Simulation summary

V on BAs(110); r²SCAN; interfacial energy γ: 0.739 J/m^2
NaCa4B3N6 in Im-3m; a fit to the RPA's screening (on r2SCAN's bands); screening wavenumber: 1.35 Å⁻¹
GeH/SiH van der Waals heterostructure; HSE06 with r2SCAN's spin-orbit shift; calculated band gap of SiH: 2.91 eV; calculated band gap of GeH: 1.95 eV
Pnnm Pd2B(010) on Pnma BaSi2O5(100); r2SCAN+rVV10; shortest distance across the interface: 2.33 Å; dipole potential step across the interface: 2.54 eV
In0.25Ga0.75As0.25Sb0.75/InxGa1−xSb (x = 0.0625) heterojunction, pseudomorphic on GaSb(001); HSE06 + spin-orbit coupling; CBO (In0.0625Ga0.9375Sb − In0.25Ga0.75As0.25Sb0.75): 0.265 eV; VBO (In0.25Ga0.75As0.25Sb0.75 − In0.0625Ga0.9375Sb): -0.0885 eV; calculated band gap of In0.25Ga0.75As0.25Sb0.75: 0.323 eV; calculated band gap of In0.0625Ga0.9375Sb: 0.499 eV
Co2FeGa(110) grown on Mg2GeO4(110); r2SCAN+rVV10; shortest distance across the interface: 1.83 Å; dipole potential step across the interface: -0.673 eV
AlxGa1−xN (x = 0.1875)/In0.1875Al0.6875Ga0.125N heterojunction, pseudomorphic on Al0.1875Ga0.8125N(0001); HSE06 + spin-orbit coupling (remark: this method failed a lab check: barrier for holes); VBO (Al0.1875Ga0.8125N − In0.1875Al0.6875Ga0.125N): 0.189 eV
Ca(100) grown on Ta(110); r2SCAN+rVV10; ideal work of separation (W_sep): 1.95 J/m^2; shortest distance across the interface: 3.06 Å; contact potential difference: -2.12 eV
Al(110) grown on V2Se9(110); r2SCAN+rVV10; shortest distance across the interface: 2.38 Å; dipole potential step across the interface: -0.678 eV
Ni3Ge(100) grown on Bi2GeO5(100); r2SCAN+rVV10; shortest distance across the interface: 1.86 Å; dipole potential step across the interface: 1.57 eV
silver metasilicate (Ag2SiO3) in P2_12_12_1, #19; r²SCAN (remark: the crystal is unstable); reaction exothermicity with solid nickel: 2.57 eV per Ni atom
LaNi2(110) grown on Ba3MgNb2O9(11-20); r2SCAN+rVV10; shortest distance across the interface: 1.89 Å; dipole potential step across the interface: -0.0892 eV
Cu3SnTe4 in I-42m, #121, (111) facet; r2SCAN+rVV10; specific surface energy: 0.58 J/m^2
Si1−xGex (x = 0.28125)/Si1−xSnx (x = 0.125) heterojunction, pseudomorphic on Si0.875Sn0.125(001); HSE06 + spin-orbit coupling; CBO (Si0.875Sn0.125 − Si0.71875Ge0.28125): 0.0515 eV; calculated band gap of Si0.71875Ge0.28125: 0.803 eV; calculated band gap of Si0.875Sn0.125: 0.829 eV
R-3m NaErS2(10-14) on F-43m InP(110); r2SCAN+rVV10; ideal work of separation (W_sep): 0.644 J/m^2; shortest distance across the interface: 2.69 Å; dipole potential step across the interface: -1.03 eV
Pmmn RuB2(110) on P-3m1 SrZn2As2(10-11); r2SCAN+rVV10 (remark: this method failed a lab check: work of separation); ideal work of separation (W_sep): 1.21 J/m^2